| Formula | Symmetry | System | Theory | Remark | Average electron effective mass [m₀] |
|---|---|---|---|---|---|
| ordered Sc0.5Ga0.5N | P-3m1 | same cell size and shape as InGaN2 | DFT (LDA) | - | 0.28 |
| C9H7N3OSe | P-1 | - | r2SCAN+D3(BJ) | doubtful | 5.11 |